DFT results

[r2SCAN on rescaled RPBE geometries] Co (space group Fm-3m), FM (remark: this functional tends to overestimate metals' moments): magnetic moment = 1.88 Bohr magnetons per atom [lab value: saturation moment per atom 1.7 μB (fcc, approximate value)]